With PBE, we obtain for a neutral missing Si atom in ordered Sn0.5Si0.5O2 (C2221, No. 20) (cell size N_atoms = 24) a mean radial shift ⟨Δr⟩ of the defect's first neighbours (negative if inward) of -0.270 angstrom and a largest displacement of a host atom of 0.770 angstrom.
With PBE, we obtain for neutral Ge on the Si site in Ge2SiN4 (Cc, No. 9) (cell size N_atoms = 28) a mean radial shift ⟨Δr⟩ of the defect's first neighbours (negative if inward) of 0.100 angstrom and a largest displacement of a host atom of 0.106 angstrom.
Calculations on neutral Al on the In site (site 2 of 2) in ordered In0.5Al0.25Ga0.25N (Pm, No. 6) (cell size N_atoms = 32) with PBE yield a mean radial shift ⟨Δr⟩ of the defect's first neighbours (negative if inward) of -0.217 angstrom and a largest displacement of a host atom of 0.243 angstrom.
With r2SCAN, we obtain for a neutral O vacancy in reidite (ZrSiO4) (I41/a) (24-atom cell) a mean radial shift ⟨Δr⟩ of the defect's first neighbours (negative if inward) of -0.191 angstrom and a largest displacement of a host atom of 0.194 angstrom.
With r2SCAN, we obtain for a neutral missing Mo atom (site 1 of 2) in ordered W0.6Mo0.4N (Cm, No. 8) (cell size N_atoms = 30) a mean radial shift ⟨Δr⟩ of the defect's first neighbours (negative if inward) of 0.032 angstrom and a largest displacement of a host atom of 0.120 angstrom.
Calculations on a neutral missing N atom (site 4 of 8) in GeSi2N4 (Pm, No. 6) (cell size N_atoms = 28) with PBEsol yield a mean radial shift ⟨Δr⟩ of the defect's first neighbours (negative if inward) of -0.070 angstrom and a largest displacement of a host atom of 0.154 angstrom.
Calculations on a neutral missing Ti atom in ScTi3N4 (Pm-3m, No. 221) (cell size N_atoms = 32) with PBE yield a mean radial shift ⟨Δr⟩ of the defect's first neighbours (negative if inward) of 0.099 angstrom and a largest displacement of a host atom of 0.129 angstrom.
Calculations on a neutral missing Al atom (next to 8 Al and 4 Mg) in MgAl3 (Cmmm, No. 65) (cell size N_atoms = 32) with PBEsol yield a mean radial shift ⟨Δr⟩ of the defect's first neighbours (negative if inward) of -0.022 angstrom and a largest displacement of a host atom of 0.086 angstrom.
With PBEsol, we obtain for a neutral missing As atom in Ga3PAsSb (Imm2, No. 44) (cell size N_atoms = 30) a mean radial shift ⟨Δr⟩ of the defect's first neighbours (negative if inward) of -0.243 angstrom and a largest displacement of a host atom of 0.631 angstrom.
With PBE+D3(BJ), we obtain for a neutral Mo-on-W antisite in WMoSe4 (Pmma) (24-atom cell) a mean radial shift ⟨Δr⟩ of the defect's first neighbours (negative if inward) of -0.003 angstrom and a largest displacement of a host atom of 0.005 angstrom.
With PBE+D3(BJ), we obtain for a neutral S vacancy (site 4 of 4) in NbMo3S8 (Pmm2) (24-atom cell) a mean radial shift ⟨Δr⟩ of the defect's first neighbours (negative if inward) of -0.019 angstrom and a largest displacement of a host atom of 0.046 angstrom.
Calculations on a neutral C vacancy (site 1 of 5) in Ta2Nb2TiC5 (Cm) (30-atom cell) with PBE yield a mean radial shift ⟨Δr⟩ of the defect's first neighbours (negative if inward) of 0.108 angstrom and a largest displacement of a host atom of 0.134 angstrom.
Calculations on a neutral missing K atom in ordered KTa0.5Nb0.5O3 (P4/mmm, No. 123) (cell size N_atoms = 30) with PBEsol yield a mean radial shift ⟨Δr⟩ of the defect's first neighbours (negative if inward) of 0.023 angstrom and a largest displacement of a host atom of 0.086 angstrom.
With PBEsol, we obtain for a neutral missing Sb atom (site 3 of 6) in ordered Ga0.5Al0.5Sb (Pm, No. 6) (cell size N_atoms = 24) a mean radial shift ⟨Δr⟩ of the defect's first neighbours (negative if inward) of -0.265 angstrom and a largest displacement of a host atom of 0.797 angstrom.
Calculations on a neutral Hf-on-Nb antisite in HfZrNb2O8 (P422) (24-atom cell) with PBE yield a mean radial shift ⟨Δr⟩ of the defect's first neighbours (negative if inward) of 0.033 angstrom and a largest displacement of a host atom of 0.075 angstrom.
Calculations on a neutral missing Si atom (site 3 of 4) in ordered Ge0.6Si0.4 (Cm, No. 8) (cell size N_atoms = 30) with PBEsol yield a mean radial shift ⟨Δr⟩ of the defect's first neighbours (negative if inward) of -0.534 angstrom and a largest displacement of a host atom of 1.924 angstrom.